compound	symmetry	system	theory	remark	result
YPd2Ge2	I4/mmm	(100) surface, 8.4 Å film	HSE06 hybrid DFT	-	DOS within ~0.2 eV of E_F 0.457 states/eV per atom
SrIrZnSn	R3m, no. 160	In on the Sn site (In_{Sn}), 1 in every 8 substituted	r2SCAN+rVV10	-	ΔE_sub 0.37 eV
Sn3P2Se6	P-3, no. 147	-	r2SCAN meta-GGA	-	bulk modulus B 35 GPa
NiCu3	P4/mmm, no. 123	(110) face, slab thickness = 7.1 Å	r2SCAN meta-GGA	-	surface energy 1.97 J/m²
InTeS2	R-3m, no. 166	-	BLYP	doubtful: it includes the strain energy of another functional's geometry	formation energy -0.20 eV atom⁻¹
Mg6CoNiAu4	I4/mmm, no. 139	-	r2SCAN meta-GGA	-	formation energy -0.40 eV atom⁻¹
CsRbPb2Bi2	Imm2, no. 44	(010) face, slab thickness = 10.5 Å	HSE06 hybrid DFT	-	surface energy 0.14 J/m²
CaHOF	Pmn21	(100) surface, 5.3 Å film	DFT-LDA	-	electron affinity χ 1.80 eV
Hf3ZrC2N2	R3m	O substituting for C (next to 3 Hf and 3 Zr), 1 in 8	DFT (PBEsol)	-	DOS within ~0.4 eV of E_F 0.255 states/eV per atom
Mn2Fe4PdNi5	P2/m, no. 10	neutral Mn-on-Ni antisite defect (Mn_{Ni}) (next to 4 Fe, 4 Mn, 2 Ni and 2 Pd), supercell of 24 atoms	HSEsol	-	DOS within ~0.4 eV of E_F 0.329 states/eV per atom; degree of spin polarisation around E_F -32.43 %; net spin magnetic moment per cell 49.97 μ_B; maximum atom-resolved spin moment 3.798 μ_B
YAgS2	P2/m, no. 10	(100) face, slab thickness = 6.5 Å	HSE06 hybrid DFT	-	theoretical minimum direct band gap 2.977 eV
BaVAs2O8	C2/m, no. 12	-	DFT (PBEsol)	without LO-TO splitting	highest Γ-point phonon frequency 882 cm⁻¹
W2CrTeO12	P1, no. 1	neutral vacant W site (Vac_{W}) (5-fold site), supercell of 32 atoms	r2SCAN meta-GGA	-	net spin magnetic moment per cell 6 μ_B; maximum atom-resolved spin moment 1.581 μ_B
NiCu3Al	Cm, no. 8	-	DFT (PBEsol)	-	magnetization M 0.03 μB per atom
In5Sn2	C2/m	neutral H interstitial, 28-atom cell, In-rich	r2SCAN+SOC	doubtful: it includes the strain energy of another functional's geometry	ΔE_f 0.70 eV
Ca2MnSbO6	P21/m, no. 11	Co on the Mn site (Co_{Mn}), 1 in every 4 substituted	r2SCAN meta-GGA	not the ground state	cell length a 5.435 Å; lattice constant b 7.682 Å; unit cell dimension c 5.560 Å; mean dopant–neighbour distance over the 4 closest atoms 2.047 Å; ΔV/V (per-atom volumes) -1.172 %
BaFeAl3	Pm-3m, no. 221	Mn on the Fe site (Mn_{Fe}), 1 in every 7 substituted	PET-OMat-S (machine-learned potential)	-	ΔE_sub 0.15 eV
TaSe2	-	neutral Ta-on-Se antisite defect (Ta_{Se}) in a sheet, in the selenium-rich limit, using a cell of 36 atoms	PET-MAD-S 1.6 (machine-learned potential)	-	ΔE_f 6.73 eV
SrAc2S2H4	I4/mmm, no. 139	(100) face, slab thickness = 4.2 Å	DFT (PBEsol)	-	theoretical energy band gap 1.99 eV
Zr2TiNbN4	P4mm	neutral Ti vacancy, 32-atom cell	r2SCAN meta-GGA	-	DOS within ~0.4 eV of E_F 0.365 states/eV per atom
V12CoPd3	Fm-3, no. 202	-	mBEEF	-	DOS within ~0.4 eV of E_F 1.198 states/eV per atom
KMnF4	P21/c, no. 14	neutral O at an interstitial site (O_{i}), supercell of 24 atoms	DFT (PBEsol)	-	net spin magnetic moment per cell 16 μ_B; maximum atom-resolved spin moment 3.317 μ_B
AgZn4	I4/m, no. 87	(110) face, slab thickness = 4.3 Å	DFT-LDA	doubtful	DOS within ~0.2 eV of E_F 0.392 states/eV per atom
FeNi2GeO6	R3, no. 146	neutral Ge interstitial (Ge_{i}), supercell of 40 atoms	HSE06 hybrid DFT	-	net spin magnetic moment per cell 36 μ_B; maximum atom-resolved spin moment 4.115 μ_B
Ag6InAl	R-3, no. 148	Pb on the In site (Pb_{In}), 1 in every 4 substituted	MS0	-	DOS within ~0.4 eV of E_F 0.270 states/eV per atom
MgO2	Pa-3, no. 205	(110) face, slab thickness = 5.1 Å	mBEEF	-	IP 5.16 eV
ScFeAl5	P4/mmm, no. 123	Mo on the Fe site (Mo_{Fe}), 1 in every 4 substituted	HSE06 hybrid DFT	-	DOS within ~0.4 eV of E_F 0.313 states/eV per atom
In4PAsSb2	P3m1, no. 156	(11-20) face, slab thickness = 11.0 Å	HSE06 hybrid DFT	doubtful: it includes the strain energy of another functional's geometry	surface energy 0.35 J/m²
Pt2Ge	P31m, no. 157	-	r2SCAN+rVV10	doubtful	DOS within ~0.4 eV of E_F 0.200 states/eV per atom
RaPo3	P4/mbm	-	DFT (PBEsol)	-	mean atomic volume 37.7 A^3/atom
Ge2Si	P2/m	-	HSE06 hybrid DFT	-	theoretical energy band gap 1.08 eV
TiPtAuCu	I-4m2	(100) surface, 7.8 Å film	HSE06 hybrid DFT	doubtful: it includes the strain energy of another functional's geometry	surface energy 1.90 J/m²